Simulation summary

Al18CuCo8Mn9 in C2/m, #12 by r²SCAN → shear modulus G 88 GPa, E 207 GPa
W31Mo in Fm-3m by r²SCAN → shear modulus G 160 GPa, E 412 GPa
Cu4Mg8Ca in I4/mmm, #139 by r²SCAN → shear modulus G 26 GPa, E 68 GPa
HfLa2Se5 in Pnma, #62 by r²SCAN+rVV10 → shear modulus G 38 GPa, E 97 GPa
Mn4FeGe in P-6m2 by r²SCAN → shear modulus G 63 GPa, E 156 GPa
PtNi4La in F-43m, #216 by r²SCAN → shear modulus G 40 GPa, E 111 GPa
Sc2GeTe4 in C2/m, #12 by r²SCAN → shear modulus G 24 GPa, E 60 GPa
Nb7B4C4 in Immm by r²SCAN → shear modulus G 199 GPa, E 487 GPa
CsCl-type ZnRh by r²SCAN → shear modulus G 84 GPa, E 221 GPa
hexagonal GST147 in P-3m1, #164, non-spin-polarized by r²SCAN+D4 → shear modulus G 21.2 GPa, E 51.8 GPa
Ga2ZnGeN4 in Pmn21, #31 by r²SCAN → shear modulus G 109 GPa, E 275 GPa
WMn3O6 in R3, #146 by r²SCAN+U+rVV10 → shear modulus G 55 GPa, E 147 GPa
CuFeO5P in Pnma, #62 by r²SCAN+U → shear modulus G 60 GPa, E 159 GPa
SnHgCu2Te3S in Cm, #8 by r²SCAN+rVV10 → shear modulus G 21 GPa, E 55 GPa
SnCu2La2 in P4/mbm, #127 by r²SCAN → shear modulus G 24 GPa, E 63 GPa
TiHfSe4 in P2/m, #10 by r²SCAN+rVV10 → shear modulus G 25 GPa, E 62 GPa